Simulation summary

PBEsol+DMFT run on monoclinic V2W3N5 [Cm, no. 8] finished: highest long-lived on-site d-electron moment in the paramagnetic (PM) phase = 0.220 Bohr magnetons, largest equal-time local magnetic moment of any d shell = 1.722 Bohr magnetons
PBEsol+DMFT run on Fe2Ge, (10-10) thin film, ca. 11 Å thick finished: highest long-lived on-site d-electron moment in the paramagnetic (PM) phase = 2.236 Bohr magnetons, largest equal-time local magnetic moment of any d shell = 2.560 Bohr magnetons
PBEsol+DMFT run on orthorhombic LiNiPO4 [Cmcm, no. 63] finished: highest long-lived on-site d-electron moment in the paramagnetic (PM) phase = 1.887 Bohr magnetons, largest equal-time local magnetic moment of any d shell = 1.916 Bohr magnetons
PBEsol+DMFT run on triclinic MoV3S8 [P1, no. 1], N_S center (site 5 of 8), substitution level 1/16 finished: highest long-lived on-site d-electron moment in the paramagnetic (PM) phase = 0.591 Bohr magnetons, largest equal-time local magnetic moment of any d shell = 1.834 Bohr magnetons
PBEsol+DMFT run on monoclinic MgMnBi2S4Br2 [C2/m, no. 12], Br_S⁰ center (3-fold site), 30 atoms per supercell (remark: not the ground state) finished: highest long-lived on-site d-electron moment in the paramagnetic (PM) phase = 4.804 Bohr magnetons, largest equal-time local magnetic moment of any d shell = 4.825 Bohr magnetons
PBEsol+DMFT run on tetragonal CoAgCu3 [I4mm, no. 107] finished: highest long-lived on-site d-electron moment in the paramagnetic (PM) phase = 1.401 Bohr magnetons, largest equal-time local magnetic moment of any d shell = 1.757 Bohr magnetons
PBEsol+DMFT run on orthorhombic MnFe3Co4Ni8 [Pmm2, no. 25], Al_Ni center (site 6 of 8), 12.5% Al substitution finished: highest long-lived on-site d-electron moment in the paramagnetic (PM) phase = 3.348 Bohr magnetons, largest equal-time local magnetic moment of any d shell = 3.549 Bohr magnetons
PBEsol+DMFT run on HfVS2Se2, 2D sheet finished: highest long-lived on-site d-electron moment in the paramagnetic (PM) phase = 1.012 Bohr magnetons, largest equal-time local magnetic moment of any d shell = 1.962 Bohr magnetons